Calculated properties

tetragonal ZrTaRu2 (space group P4/mmm) by LDA => volume 15.9 Å³/atom
orthorhombic B2NP (space group Pmc21), +3.6% biaxial strain in the (001) plane by rSCAN => volume 9.2 Å³/atom
tetragonal SrIr2B2N (space group I4/mmm), at 5 GPa by PBEsol => volume 12.3 Å³/atom
triclinic Na3LuBrCl5 (space group P1) by PET-MAD-S 1.6 (machine-learned potential) => volume 26.6 Å³/atom